DFT (PBEsol) predicts that Mg2Ta2O7 [#12] (-0.5% uniaxial strain parallel to [100]) has an electron effective mass m* of 1.72 m0.
DFT (PBEsol) gives akimotoite (MgSiO3) [R-3] (-4.5% uniaxial strain along [1-100]) an electron effective mass m* of 0.40 m0.
HSE06 hybrid DFT gives Na2PuCl6 [#12] (remark: doubtful) an electron effective mass m* of 7.46 m0.
TASK predicts that MgCd3S4 [#160] has an electron effective mass m* of 0.25 m0.
WC gives Sc2GeO5 [#15] (uniaxial strain ∥ [010]: +2%, transverse dimensions constant) an electron effective mass m* of 0.92 m0.
r2SCAN+rVV10 gives monoclinic aluminium niobate (-1.6% uniaxial strain parallel to [010]) (remark: doubtful) an electron effective mass m* of 1.38 m0.
DFT (PBEsol) predicts that NaLiZnTe2 [#119] has an electron effective mass m* of 0.13 m0.
HSE06 hybrid DFT gives HfZr3S6Se2 [#166] an electron effective mass m* of 0.32 m0.
DFT (PBEsol) gives beta-CuCNS [#160] (-1.6% uniaxial strain parallel to [11-20]) (remark: doubtful) an electron effective mass m* of 1.39 m0.
HSE06+D3 gives PSF3 [Pmn21] (at 8 GPa) an electron effective mass m* of 0.63 m0.
DFT (PBEsol) predicts that GaTaO4 (gallium tantalate) [#65] has an electron effective mass m* of 0.60 m0.
r2SCAN meta-GGA predicts that AgCu2PSe4 [I-42m] has an electron effective mass m* of 0.09 m0.
vdW-DF-C09 gives β-cuprous aluminate (remark: doubtful: the gap is so narrow that the bands may be inverted) an electron effective mass m* of 0.53 m0.
r2SCAN meta-GGA predicts that CaSnTeO6 [#149] has an electron effective mass m* of 0.42 m0.
DFT (PBEsol) gives RaSrSTe [#8] an electron effective mass m* of 0.40 m0.
DFT-LDA gives Ga4Al3As7 [R3] (remark: doubtful: the result may owe much to the strain of another method's geometry) an electron effective mass m* of 0.06 m0.
rVV10 predicts that monoclinic carbon tetrabromide (at 8 gigapascals) has an electron effective mass m* of 1.44 m0.
HSE06 hybrid DFT gives Cs2CuAuCl2Br4 [#139] an electron effective mass m* of 0.58 m0.
DFT (PBEsol) gives Be3HgTe4 [#215] an electron effective mass m* of 0.14 m0.
DFT (PBEsol) predicts that Ag2GeS3 [#36] (+1.6% isotropic strain within the (100) plane) (remark: doubtful: the gap is so narrow that the bands may be inverted) has an electron effective mass m* of 0.10 m0.
vdW-DF predicts that PdSnSe3 [C2/m] has an electron effective mass m* of 0.31 m0.
vdW-DF-cx gives InGa5Te3Se3 [#8] an electron effective mass m* of 0.26 m0.
r2SCAN meta-GGA predicts that LiAlS2 [R3m] has an electron effective mass m* of 0.38 m0.
r2SCAN meta-GGA gives CaCd5Se6 [#12] an electron effective mass m* of 0.27 m0.